Simulation summary

Ge(100)-(2×1) surface with every surface dimer terminated by one Cl per atom, etch step (*Ge)2(*GeCl)GeCl + F(g) → (*Ge)2GeClF + *GeCl• (F• breaking the Ge-Ge dimer bond), 1.28 nm² supercell
functional: HSE06-D3(BJ)//r2SCAN+rVV10
remark: this method missed its lab check on barriers; a barrierless path may exist; a lower path may exist; any barrier to the etchant's arrival is left out; its electronic state is in doubt; semilocal DFT tends to lower or remove radicals' barriers; the saddle covers only a later part of the step; the saddle covers only part of the step
reverse reaction barrier: 0.42 eV

(110)-oriented silicon in which every top surface atom carries one H atom, etch step (*Si)(*SiH)2Si• + XeF2(g) → (*Si)(*SiH)2SiF + XeF(g) (the dangling bond taking F from XeF2), cell area 1.25 nm²
functional: rev-vdW-DF2//r2SCAN+rVV10
remark: r2SCAN+rVV10 missed its lab check on barriers; a barrierless path may exist; other bonds change too; semilocal DFT tends to lower or remove radicals' barriers
energy barrier for the back reaction from the adsorbed product complex: 5.39 eV
effective activation energy E_a,eff (largest rise from any state to any subsequent state, desorption included): 2.77 eV

β-Si3N4(0001) with 6.0 NH2 and 6.0 NH per nm², etch step (*N)2(*NH)Si(NH2) + HF(g) + HF(g) → (*N)(*NH)SiF(NH2) + *NH + HF(g) (HF breaking the Si-N back bond (to *N), with a second HF as the proton's relay), 1.50 nm² cell
functional: HSE06-D3(BJ)//r2SCAN+rVV10
remark: r2SCAN+rVV10 missed its lab check on barriers; a higher saddle may lie on the way; the saddle covers only a later part of the step; the saddle covers only part of the step
reverse barrier from an intermediate: 0.15 eV